Calculated properties

Task: estimate the DD-PBE0 on HSE06 geometries result for Ti replacing B in boron nitride in F$\bar{4}$3m (charge 0, spin 1/2, about D2d symmetry, nucleus: N with 4 B at 1.54 to 1.57 Å, 3.99 Å from the atom with the most spin, mean of 8 alike).
Answer: ¹⁴N isotropic hyperfine coupling constant 0.91 MHz, dipolar hyperfine coupling T of ¹⁴N (A∥ = A$_{iso}$ + 2T) 0.14 MHz, e²Qq/h (¹⁴N) -0.43 MHz and spin-up minus spin-down electron count in the atom's Voronoi cell 0.001 electrons